Relaxed structures from a DFT study of Mn at the coincidence interface of Cu(111) with Ta-terminated rock-salt TaN(111)

They can include metastable forms and reference structures, such as a clean host or a free molecule. Learned potentials proposed many of the starting structures, and made any amorphous part.

A periodic cell (Cu90MnN27Ta36, net moment 4.1 μB), relaxed in r2SCAN with the first 31 atoms held:
154
Lattice="8.849 2.1896 0 -6.3207 6.5687 0 -0.1344 -0.0832 24.7872" pbc="T T T"
N 7.215 2.768 20.003
N 2.068 4.055 20.027
N 5.17 4.877 20.002
N -0.067 6.263 20.035
N 3.069 7.155 19.972
N 1.239 1.227 20.11
N 4.241 1.917 20.127
N -2.952 5.534 20.111
N -0.879 3.367 20.163
Ta 1.726 5.855 21.244
Ta 2.958 0.715 21.276
Ta 5.993 1.456 21.348
Ta 3.802 3.659 21.331
Ta 0.859 2.966 21.392
Ta -4.254 4.325 21.374
Ta -1.238 5.134 21.383
Ta -6.3 6.526 21.372
Ta -2.135 2.138 21.494
Cu 2.815 2.217 23.488
Cu 1.881 4.418 23.471
Cu -4.516 6.466 23.514
Cu 0.386 6.465 23.469
Cu 2.893 6.743 23.49
Cu -1.986 6.762 23.5
Cu 0.352 1.827 23.629
Cu 7.64 2.165 23.6
Cu 5.226 2.514 23.591
Cu -0.539 4.129 23.614
Cu -2.955 4.54 23.603
Cu 4.375 4.782 23.573
Cu -2.065 2.259 23.967
Cu 3.161 3.791 0.808
Cu -0.685 5.92 0.817
Cu 1.845 5.96 0.797
Cu 3.068 8.187 0.818
Cu 1.871 1.552 0.889
Cu 4.341 1.59 0.88
Cu 0.668 3.702 0.905
Cu -3.186 5.999 0.888
Cu 4.396 6.064 0.876
Cu 0.482 8.118 0.893
Cu -0.68 1.535 1.036
Cu -1.903 3.815 1.034
Cu 5.597 3.796 1.018
Cu 0.582 5.232 2.907
Cu 3.107 5.236 2.895
Cu -4.487 5.256 2.946
Cu 1.838 7.419 2.901
Cu 0.604 0.843 2.993
Cu 3.11 0.855 2.995
Cu -0.659 3.045 3.008
Cu 1.874 3.035 2.961
Cu 4.353 3.03 2.987
Cu 6.885 3.02 3.008
Cu -1.954 5.265 2.995
Cu 5.624 5.256 2.999
Cu -0.706 7.403 2.961
Cu -1.952 2.312 5.025
Cu 0.593 2.31 5.039
Cu 5.621 2.295 5.045
Cu 8.167 2.291 5.02
Cu -3.231 4.519 5.036
Cu -0.686 4.52 5.017
Cu 1.844 4.506 4.992
Cu 4.354 4.505 5.011
Cu 0.576 6.681 4.997
Cu 3.093 6.687 4.99
Cu 3.105 2.306 5.076
Cu -4.48 6.683 5.065
Cu -1.96 6.697 5.084
Cu -0.679 1.556 7.049
Cu -1.96 3.795 7.044
Cu 1.834 1.563 7.142
Cu 0.579 3.794 7.057
Cu 3.087 3.782 7.104
Cu 5.608 3.774 7.05
Cu -5.75 5.929 7.116
Cu -0.682 5.979 7.115
Cu 1.834 5.953 7.09
Cu 4.331 5.971 7.067
Cu 0.574 8.114 7.071
Cu 4.361 1.583 7.179
Cu -3.228 5.959 7.165
Cu -0.697 3.02 9.012
Cu 6.857 2.994 9.02
Cu 5.596 5.286 9.032
Cu 0.538 0.739 9.191
Cu 4.325 3.118 9.189
Cu -1.873 5.256 9.175
Cu 0.579 5.259 9.201
Cu 3.08 5.28 9.214
Cu 1.811 7.384 9.205
Cu 3.117 0.836 9.27
Mn 1.776 3.03 9.266
Cu -4.456 5.2 9.257
Cu -0.681 7.469 9.273
Cu -1.98 2.285 10.85
Cu -0.41 4.2 11.239
Cu 0.414 1.929 11.311
Cu 7.733 2.198 11.263
Cu 5.357 2.585 11.31
Cu -2.832 4.554 11.271
Cu 4.47 4.871 11.291
Cu 2.948 2.306 11.391
Cu 2.01 4.523 11.418
Cu 0.49 6.524 11.408
Cu -4.397 6.556 11.356
Cu -1.883 6.809 11.372
Cu 2.997 6.835 11.398
Ta -1.94 2.35 13.318
Ta 0.205 0.155 13.47
Ta 5.995 1.514 13.544
Ta 1.022 3.067 13.526
Ta 3.905 3.704 13.534
Ta -4.091 4.541 13.486
Ta -1.141 5.257 13.51
Ta 3.102 0.863 13.57
Ta 1.816 5.949 13.703
N 5.692 3.341 14.656
N -2.397 3.966 14.75
N 1.446 7.809 14.729
N -0.331 1.827 14.752
N 3.648 5.475 14.765
N -4.497 6.196 14.814
N 2.621 2.489 14.945
N 0.398 4.62 14.905
N -1.618 6.883 14.943
Ta 2.245 4.327 15.983
Ta 0.212 6.473 15.995
Ta 7.244 2.808 16.145
Ta 5.235 4.925 16.148
Ta 3.058 7.153 16.142
Ta 1.239 1.198 16.191
Ta 4.47 2.166 16.159
Ta -0.876 3.363 16.202
Ta -2.949 5.554 16.196
N 3.105 0.864 17.184
N 1.02 3.049 17.266
N -1.105 5.266 17.26
N 3.755 3.788 17.44
N 1.737 5.872 17.494
N -0.282 7.965 17.474
N -0.028 -0.033 17.6
N -4.232 4.333 17.59
N -2.109 2.154 17.68
Ta -0.271 1.84 18.713
Ta 2.552 2.357 18.701
Ta 5.4 3.083 18.702
Ta -2.368 4.009 18.709
Ta 0.352 4.538 18.703
Ta -4.468 6.223 18.666
Ta -1.754 6.801 18.705
Ta 3.378 5.321 18.887
Ta 1.251 7.528 18.903

A periodic cell (Cu90MnN27Ta36, net moment 4.2 μB), relaxed in r2SCAN with the first 31 atoms held:
154
Lattice="8.849 2.1896 0 -6.3207 6.5687 0 -0.1344 -0.0832 24.7872" pbc="T T T"
N 7.215 2.768 20.003
N 2.068 4.055 20.027
N 5.17 4.877 20.002
N -0.067 6.263 20.035
N 3.069 7.155 19.972
N 1.239 1.227 20.11
N 4.241 1.917 20.127
N -2.952 5.534 20.111
N -0.879 3.367 20.163
Ta 1.726 5.855 21.244
Ta 2.958 0.715 21.276
Ta 5.993 1.456 21.348
Ta 3.802 3.659 21.331
Ta 0.859 2.966 21.392
Ta -4.254 4.325 21.374
Ta -1.238 5.134 21.383
Ta -6.3 6.526 21.372
Ta -2.135 2.138 21.494
Cu 2.815 2.217 23.488
Cu 1.881 4.418 23.471
Cu -4.516 6.466 23.514
Cu 0.386 6.465 23.469
Cu 2.893 6.743 23.49
Cu -1.986 6.762 23.5
Cu 0.352 1.827 23.629
Cu 7.64 2.165 23.6
Cu 5.226 2.514 23.591
Cu -0.539 4.129 23.614
Cu -2.955 4.54 23.603
Cu 4.375 4.782 23.573
Cu -2.065 2.259 23.967
Cu 3.162 3.79 0.807
Cu -0.683 5.919 0.816
Cu 1.848 5.96 0.796
Cu 3.071 8.186 0.816
Cu 1.873 1.553 0.887
Cu 4.343 1.591 0.881
Cu 0.67 3.701 0.904
Cu -3.182 5.999 0.886
Cu 4.399 6.065 0.878
Cu 0.484 8.118 0.892
Cu -0.679 1.535 1.035
Cu -1.903 3.814 1.036
Cu 5.599 3.796 1.018
Cu 0.586 5.23 2.903
Cu 3.111 5.236 2.893
Cu -4.478 5.26 2.945
Cu 1.843 7.418 2.897
Cu 0.608 0.84 2.989
Cu 3.112 0.857 2.991
Cu -0.656 3.044 3.008
Cu 1.877 3.034 2.962
Cu 4.356 3.031 2.991
Cu 6.889 3.021 3.008
Cu -1.947 5.263 2.996
Cu 5.625 5.254 3.004
Cu -0.702 7.404 2.957
Cu -1.95 2.31 5.029
Cu 0.596 2.302 5.034
Cu 5.625 2.295 5.045
Cu 8.172 2.289 5.016
Cu -3.219 4.519 5.04
Cu -0.676 4.514 5.019
Cu 1.85 4.505 4.989
Cu 4.353 4.503 5.022
Cu 0.582 6.681 4.987
Cu 3.108 6.692 4.977
Cu 3.108 2.309 5.084
Cu -4.472 6.691 5.07
Cu -1.957 6.701 5.07
Cu -0.678 1.55 7.048
Cu -1.94 3.789 7.056
Cu 0.597 3.773 7.053
Cu 3.079 3.78 7.128
Cu 5.605 3.771 7.054
Cu -5.736 5.936 7.108
Cu -0.682 5.979 7.094
Cu 1.854 5.964 7.062
Cu 4.347 5.972 7.067
Cu 0.582 8.109 7.067
Cu 1.841 1.576 7.162
Cu 4.369 1.583 7.173
Cu -3.221 5.964 7.156
Cu -0.645 2.993 9.032
Cu 6.851 2.99 9.017
Cu 5.623 5.274 9.035
Cu 0.563 0.762 9.182
Cu 4.305 3.105 9.198
Cu -4.459 5.192 9.25
Mn 0.61 5.229 9.213
Cu -1.898 5.252 9.168
Cu 3.118 5.261 9.207
Cu 1.838 7.411 9.193
Cu 3.108 0.84 9.264
Cu 1.811 3.002 9.256
Cu -0.686 7.471 9.27
Cu -1.972 2.269 10.855
Cu 0.439 1.935 11.292
Cu 7.742 2.195 11.255
Cu 5.356 2.57 11.318
Cu -0.432 4.181 11.284
Cu -2.834 4.542 11.269
Cu 4.474 4.859 11.294
Cu -4.398 6.538 11.349
Cu 2.932 2.302 11.364
Cu 2.001 4.501 11.397
Cu 0.483 6.534 11.435
Cu -1.888 6.799 11.364
Cu 2.991 6.815 11.385
Ta -1.946 2.352 13.321
Ta 0.208 0.161 13.456
Ta 1.019 3.069 13.532
Ta 3.904 3.706 13.537
Ta -4.093 4.545 13.481
Ta -1.143 5.266 13.52
Ta 3.1 0.873 13.554
Ta 6.001 1.522 13.566
Ta 1.818 5.947 13.686
N -0.333 1.827 14.75
N 5.691 3.35 14.664
N -2.399 3.971 14.749
N 1.461 7.805 14.726
N 3.647 5.481 14.763
N -4.496 6.203 14.805
N 2.621 2.49 14.944
N 0.396 4.624 14.907
N -1.626 6.886 14.944
Ta 2.243 4.331 15.981
Ta 0.211 6.478 15.994
Ta 7.249 2.807 16.146
Ta 5.236 4.933 16.148
Ta 3.062 7.159 16.144
Ta 1.238 1.198 16.188
Ta 4.47 2.165 16.16
Ta -0.878 3.363 16.2
Ta -2.953 5.558 16.194
N 3.103 0.867 17.184
N 1.019 3.05 17.263
N -1.106 5.267 17.256
N 3.755 3.79 17.435
N 1.736 5.875 17.493
N -0.282 7.965 17.476
N -0.028 -0.031 17.605
N -4.231 4.333 17.595
N -2.108 2.153 17.678
Ta -0.269 1.843 18.714
Ta 2.551 2.36 18.7
Ta 5.398 3.085 18.7
Ta -2.367 4.01 18.709
Ta 0.351 4.539 18.701
Ta -4.468 6.222 18.665
Ta -1.754 6.801 18.704
Ta 3.378 5.32 18.885
Ta 1.25 7.529 18.905

A periodic cell (Cu90MnN27Ta36, net moment 4.2 μB), relaxed in r2SCAN with the first 31 atoms held:
154
Lattice="8.849 2.1896 0 -6.3207 6.5687 0 -0.1344 -0.0832 24.7872" pbc="T T T"
N 7.215 2.768 20.003
N 2.068 4.055 20.027
N 5.17 4.877 20.002
N -0.067 6.263 20.035
N 3.069 7.155 19.972
N 1.239 1.227 20.11
N 4.241 1.917 20.127
N -2.952 5.534 20.111
N -0.879 3.367 20.163
Ta 1.726 5.855 21.244
Ta 2.958 0.715 21.276
Ta 5.993 1.456 21.348
Ta 3.802 3.659 21.331
Ta 0.859 2.966 21.392
Ta -4.254 4.325 21.374
Ta -1.238 5.134 21.383
Ta -6.3 6.526 21.372
Ta -2.135 2.138 21.494
Cu 2.815 2.217 23.488
Cu 1.881 4.418 23.471
Cu -4.516 6.466 23.514
Cu 0.386 6.465 23.469
Cu 2.893 6.743 23.49
Cu -1.986 6.762 23.5
Cu 0.352 1.827 23.629
Cu 7.64 2.165 23.6
Cu 5.226 2.514 23.591
Cu -0.539 4.129 23.614
Cu -2.955 4.54 23.603
Cu 4.375 4.782 23.573
Cu -2.065 2.259 23.967
Cu 3.161 3.787 0.807
Cu -0.683 5.916 0.814
Cu 1.847 5.957 0.796
Cu 3.071 8.184 0.818
Cu 1.872 1.549 0.89
Cu 4.342 1.588 0.877
Cu 0.669 3.698 0.904
Cu -3.184 5.995 0.887
Cu 4.399 6.062 0.878
Cu 0.484 8.115 0.892
Cu -0.679 1.532 1.037
Cu -1.902 3.811 1.037
Cu 5.599 3.793 1.016
Cu 0.585 5.227 2.904
Cu 3.109 5.232 2.891
Cu -4.482 5.254 2.949
Cu 1.841 7.416 2.898
Cu 0.608 0.839 2.997
Cu 3.112 0.847 2.991
Cu -0.656 3.039 3.012
Cu 1.875 3.029 2.962
Cu 4.353 3.025 2.984
Cu 6.889 3.016 3.008
Cu 5.625 5.249 3.001
Cu -1.945 5.258 2.994
Cu -0.706 7.4 2.952
Cu -1.95 2.305 5.029
Cu 0.597 2.303 5.05
Cu 5.621 2.291 5.038
Cu 8.171 2.287 5.022
Cu -3.217 4.513 5.03
Cu -0.672 4.51 5.026
Cu 1.847 4.499 4.988
Cu 4.352 4.496 5.01
Cu 0.576 6.68 4.982
Cu 3.099 6.685 4.983
Cu 3.105 2.291 5.068
Cu -4.475 6.681 5.079
Cu -1.953 6.687 5.077
Cu 5.601 3.766 7.05
Cu -0.679 1.549 7.057
Cu -1.939 3.783 7.051
Cu 0.604 3.784 7.076
Cu 3.082 3.755 7.096
Cu -5.743 5.922 7.122
Cu -0.674 5.969 7.111
Cu 1.828 5.957 7.062
Cu 4.35 5.966 7.051
Cu 0.574 8.114 7.063
Cu 1.835 1.565 7.169
Cu 4.367 1.565 7.16
Cu -3.218 5.952 7.16
Cu -0.642 3.013 9.029
Cu 6.844 2.998 9.022
Cu 5.635 5.279 9.036
Cu 0.54 0.749 9.196
Cu 4.318 3.065 9.173
Cu 0.575 5.22 9.201
Mn 3.082 5.245 9.218
Cu -1.879 5.256 9.175
Cu 1.797 7.4 9.196
Cu 3.105 0.849 9.264
Cu 1.782 3.002 9.263
Cu -4.445 5.213 9.254
Cu -0.676 7.443 9.257
Cu -1.946 2.283 10.857
Cu 0.452 1.948 11.301
Cu 7.755 2.203 11.263
Cu 5.372 2.582 11.295
Cu -0.416 4.207 11.254
Cu -2.826 4.555 11.276
Cu 4.504 4.866 11.317
Cu 2.947 2.31 11.358
Cu 1.994 4.499 11.431
Cu -4.395 6.548 11.358
Cu 0.499 6.528 11.39
Cu -1.88 6.811 11.364
Cu 3.002 6.825 11.399
Ta -1.949 2.355 13.325
Ta 0.208 0.16 13.473
Ta 5.994 1.515 13.535
Ta 1.013 3.067 13.546
Ta 3.902 3.701 13.531
Ta -4.093 4.544 13.489
Ta -1.143 5.264 13.512
Ta 3.1 0.872 13.556
Ta 1.816 5.95 13.688
N 5.687 3.338 14.658
N 1.442 7.807 14.719
N -0.34 1.828 14.756
N -2.4 3.971 14.753
N 3.646 5.474 14.763
N -4.494 6.2 14.815
N 2.622 2.489 14.947
N 0.393 4.628 14.91
N -1.619 6.888 14.941
Ta 2.242 4.33 15.983
Ta 0.213 6.48 16
Ta 7.24 2.803 16.144
Ta 5.234 4.925 16.148
Ta 3.048 7.151 16.138
Ta 1.237 1.198 16.19
Ta 4.47 2.166 16.162
Ta -0.881 3.365 16.203
Ta -2.95 5.557 16.198
N 3.101 0.866 17.185
N 1.017 3.05 17.265
N -1.106 5.267 17.26
N 3.753 3.789 17.438
N 1.734 5.871 17.498
N -0.285 7.965 17.481
N -0.028 -0.033 17.6
N -4.236 4.334 17.586
N -2.108 2.152 17.678
Ta -0.271 1.84 18.712
Ta 2.551 2.359 18.701
Ta 5.398 3.086 18.702
Ta -2.37 4.008 18.708
Ta 0.35 4.538 18.703
Ta -4.468 6.222 18.665
Ta -1.756 6.8 18.706
Ta 3.378 5.322 18.887
Ta 1.252 7.529 18.905

A periodic cell (Cu90MnN27Ta36, net moment 4.1 μB), relaxed in r2SCAN with the first 31 atoms held:
154
Lattice="8.849 2.1896 0 -6.3207 6.5687 0 -0.1344 -0.0832 24.7872" pbc="T T T"
N 7.215 2.768 20.003
N 2.068 4.055 20.027
N 5.17 4.877 20.002
N -0.067 6.263 20.035
N 3.069 7.155 19.972
N 1.239 1.227 20.11
N 4.241 1.917 20.127
N -2.952 5.534 20.111
N -0.879 3.367 20.163
Ta 1.726 5.855 21.244
Ta 2.958 0.715 21.276
Ta 5.993 1.456 21.348
Ta 3.802 3.659 21.331
Ta 0.859 2.966 21.392
Ta -4.254 4.325 21.374
Ta -1.238 5.134 21.383
Ta -6.3 6.526 21.372
Ta -2.135 2.138 21.494
Cu 2.815 2.217 23.488
Cu 1.881 4.418 23.471
Cu -4.516 6.466 23.514
Cu 0.386 6.465 23.469
Cu 2.893 6.743 23.49
Cu -1.986 6.762 23.5
Cu 0.352 1.827 23.629
Cu 7.64 2.165 23.6
Cu 5.226 2.514 23.591
Cu -0.539 4.129 23.614
Cu -2.955 4.54 23.603
Cu 4.375 4.782 23.573
Cu -2.065 2.259 23.967
Cu 3.159 3.788 0.807
Cu -0.685 5.917 0.814
Cu 1.845 5.958 0.795
Cu 3.068 8.185 0.817
Cu 1.87 1.55 0.888
Cu 4.34 1.588 0.878
Cu 0.667 3.699 0.904
Cu -3.186 5.996 0.888
Cu 4.396 6.063 0.875
Cu 0.48 8.116 0.89
Cu -0.681 1.533 1.035
Cu -1.905 3.812 1.035
Cu 5.596 3.794 1.015
Cu 0.581 5.228 2.903
Cu 3.105 5.233 2.891
Cu -4.487 5.254 2.945
Cu 1.836 7.417 2.897
Cu 0.603 0.84 2.993
Cu 3.107 0.852 2.991
Cu -0.66 3.041 3.008
Cu 1.872 3.03 2.96
Cu 4.35 3.026 2.984
Cu 6.883 3.018 3.005
Cu -1.951 5.26 2.993
Cu 5.62 5.251 2.999
Cu -0.708 7.4 2.955
Cu -1.956 2.306 5.024
Cu 0.589 2.303 5.041
Cu 5.617 2.291 5.04
Cu 8.164 2.288 5.018
Cu -3.226 4.514 5.03
Cu -0.681 4.511 5.019
Cu 1.842 4.501 4.987
Cu 4.347 4.498 5.009
Cu 0.574 6.679 4.987
Cu 3.092 6.686 4.981
Cu 3.101 2.3 5.074
Cu -4.481 6.681 5.067
Cu -1.963 6.692 5.074
Cu -1.95 3.783 7.046
Cu 5.597 3.765 7.047
Cu 4.336 5.969 7.046
Cu -0.687 1.549 7.051
Cu 1.829 1.559 7.146
Cu 0.59 3.781 7.06
Cu 3.078 3.769 7.101
Cu -5.754 5.927 7.115
Cu -0.684 5.971 7.1
Cu 1.829 5.954 7.07
Cu 0.57 8.109 7.066
Cu 4.36 1.574 7.169
Cu -3.229 5.953 7.158
Cu -0.656 3.013 9.023
Cu 6.837 2.988 9.018
Cu 5.602 5.277 9.017
Cu 0.533 0.754 9.188
Cu 1.786 3.003 9.196
Cu 4.287 3.1 9.192
Cu -4.473 5.194 9.241
Cu 0.583 5.227 9.173
Cu -1.884 5.251 9.161
Cu 3.088 5.261 9.151
Cu 1.807 7.375 9.204
Cu 3.091 0.838 9.255
Cu -0.69 7.449 9.254
Cu -1.989 2.286 10.845
Cu 7.778 2.233 11.248
Cu -0.529 4.246 11.222
Cu -2.922 4.559 11.237
Cu 0.439 2.01 11.275
Cu 2.956 2.28 11.346
Cu 5.377 2.546 11.297
Mn 1.944 4.496 11.315
Cu 4.467 4.833 11.269
Cu -4.43 6.577 11.347
Cu 0.479 6.577 11.396
Cu -1.897 6.773 11.359
Cu 3.008 6.827 11.396
Ta -1.933 2.343 13.317
Ta 0.205 0.156 13.469
Ta 1.011 3.061 13.546
Ta 3.912 3.698 13.521
Ta -4.092 4.537 13.489
Ta -1.132 5.258 13.514
Ta 3.106 0.865 13.556
Ta 6.004 1.516 13.555
Ta 1.815 5.939 13.712
N 5.692 3.345 14.659
N -2.393 3.966 14.749
N 1.45 7.82 14.743
N -0.334 1.82 14.765
N 3.651 5.462 14.756
N -4.491 6.198 14.81
N 2.631 2.489 14.943
N 0.403 4.62 14.919
N -1.62 6.882 14.942
Ta 2.254 4.323 15.993
Ta 0.21 6.474 15.995
Ta 7.237 2.819 16.149
Ta 3.064 7.144 16.137
Ta 1.249 1.194 16.196
Ta 4.473 2.163 16.16
Ta -0.876 3.362 16.208
Ta 5.232 4.931 16.151
Ta -2.951 5.551 16.195
N 3.111 0.863 17.186
N 1.022 3.047 17.267
N -1.106 5.266 17.261
N 3.761 3.784 17.448
N 1.737 5.872 17.495
N -0.279 7.963 17.473
N -0.03 -0.035 17.59
N -4.232 4.333 17.596
N -2.111 2.159 17.684
Ta -0.271 1.838 18.713
Ta 2.55 2.355 18.703
Ta 5.407 3.078 18.704
Ta -2.368 4.011 18.711
Ta 0.352 4.537 18.703
Ta -4.471 6.224 18.664
Ta -1.751 6.802 18.706
Ta 3.38 5.322 18.892
Ta 1.252 7.527 18.901

A periodic cell (Cu90MnN27Ta36, net moment 4.2 μB), relaxed in r2SCAN with the first 31 atoms held:
154
Lattice="8.849 2.1896 0 -6.3207 6.5687 0 -0.1344 -0.0832 24.7872" pbc="T T T"
N 7.215 2.768 20.003
N 2.068 4.055 20.027
N 5.17 4.877 20.002
N -0.067 6.263 20.035
N 3.069 7.155 19.972
N 1.239 1.227 20.11
N 4.241 1.917 20.127
N -2.952 5.534 20.111
N -0.879 3.367 20.163
Ta 1.726 5.855 21.244
Ta 2.958 0.715 21.276
Ta 5.993 1.456 21.348
Ta 3.802 3.659 21.331
Ta 0.859 2.966 21.392
Ta -4.254 4.325 21.374
Ta -1.238 5.134 21.383
Ta -6.3 6.526 21.372
Ta -2.135 2.138 21.494
Cu 2.815 2.217 23.488
Cu 1.881 4.418 23.471
Cu -4.516 6.466 23.514
Cu 0.386 6.465 23.469
Cu 2.893 6.743 23.49
Cu -1.986 6.762 23.5
Cu 0.352 1.827 23.629
Cu 7.64 2.165 23.6
Cu 5.226 2.514 23.591
Cu -0.539 4.129 23.614
Cu -2.955 4.54 23.603
Cu 4.375 4.782 23.573
Cu -2.065 2.259 23.967
Cu 3.16 3.79 0.806
Cu -0.684 5.917 0.816
Cu 1.846 5.958 0.796
Cu 3.07 8.185 0.818
Cu 1.873 1.55 0.887
Cu 4.343 1.59 0.878
Cu 0.669 3.7 0.905
Cu -3.184 5.997 0.89
Cu 4.398 6.064 0.878
Cu 0.483 8.117 0.891
Cu -0.679 1.534 1.035
Cu -1.903 3.813 1.038
Cu 5.598 3.796 1.017
Cu 0.583 5.228 2.905
Cu 3.107 5.235 2.893
Cu -4.482 5.256 2.949
Cu 1.84 7.418 2.896
Cu 0.609 0.841 2.991
Cu 3.116 0.854 2.992
Cu -0.657 3.043 3.012
Cu 1.875 3.029 2.959
Cu 4.351 3.031 2.982
Cu 6.887 3.021 3.005
Cu -1.949 5.26 3.002
Cu 5.623 5.253 3.004
Cu -0.704 7.401 2.956
Cu -1.953 2.309 5.029
Cu 0.595 2.303 5.045
Cu 5.617 2.298 5.029
Cu 8.171 2.291 5.011
Cu -3.225 4.515 5.045
Cu -0.678 4.512 5.032
Cu 1.843 4.496 4.984
Cu 4.347 4.504 5.016
Cu 0.578 6.679 4.987
Cu 3.097 6.688 4.982
Cu 3.107 2.304 5.076
Cu -4.466 6.69 5.065
Cu -1.951 6.692 5.085
Cu 5.597 3.772 7.045
Cu 0.568 8.122 7.045
Cu -0.682 1.549 7.054
Cu -1.949 3.785 7.061
Cu 0.593 3.776 7.072
Cu 3.077 3.769 7.114
Cu -5.732 5.94 7.093
Cu 1.837 5.94 7.062
Cu -0.668 5.972 7.125
Cu 4.328 5.97 7.072
Cu 1.843 1.576 7.159
Cu 4.366 1.577 7.166
Cu -3.215 5.956 7.168
Cu -0.657 3.005 9.032
Cu 6.823 3.006 9.022
Cu 5.602 5.276 9.031
Cu 0.56 0.784 9.178
Cu 4.293 3.083 9.183
Cu -1.867 5.245 9.188
Cu 0.595 5.193 9.201
Cu 3.096 5.223 9.206
Mn 1.82 7.38 9.21
Cu 3.089 0.845 9.264
Cu 1.788 3.028 9.253
Cu -4.44 5.192 9.261
Cu -0.71 7.448 9.263
Cu -1.984 2.301 10.855
Cu 0.42 1.95 11.29
Cu 7.713 2.228 11.291
Cu 5.338 2.589 11.305
Cu -0.434 4.21 11.258
Cu -2.848 4.563 11.286
Cu 4.462 4.876 11.29
Cu 2.914 2.31 11.359
Cu 1.987 4.516 11.385
Cu 0.477 6.53 11.402
Cu -4.411 6.555 11.353
Cu -1.895 6.814 11.369
Cu 2.995 6.828 11.434
Ta -1.948 2.35 13.323
Ta 0.207 0.162 13.467
Ta 5.995 1.519 13.543
Ta 1.018 3.068 13.527
Ta 3.899 3.701 13.522
Ta -4.092 4.54 13.511
Ta -1.145 5.263 13.521
Ta 3.099 0.873 13.556
Ta 1.811 5.945 13.688
N 5.684 3.341 14.659
N 1.447 7.804 14.72
N -0.334 1.828 14.754
N -2.395 3.963 14.757
N 3.641 5.468 14.768
N -4.497 6.206 14.814
N 2.623 2.492 14.943
N 0.395 4.621 14.908
N -1.621 6.888 14.943
Ta 2.24 4.328 15.983
Ta 0.213 6.476 15.998
Ta 7.243 2.803 16.144
Ta 3.051 7.153 16.138
Ta 1.238 1.199 16.193
Ta 4.471 2.165 16.162
Ta -0.878 3.362 16.204
Ta 5.235 4.922 16.15
Ta -2.951 5.557 16.196
N 3.104 0.865 17.185
N 1.018 3.049 17.267
N -1.106 5.267 17.259
N 3.753 3.788 17.439
N 1.736 5.872 17.497
N -0.284 7.964 17.478
N -0.028 -0.033 17.6
N -4.235 4.333 17.586
N -2.108 2.151 17.679
Ta -0.271 1.84 18.713
Ta 2.552 2.358 18.701
Ta 5.399 3.084 18.702
Ta -2.37 4.009 18.706
Ta 0.351 4.538 18.703
Ta -4.468 6.221 18.665
Ta -1.755 6.801 18.706
Ta 3.379 5.321 18.887
Ta 1.251 7.529 18.905
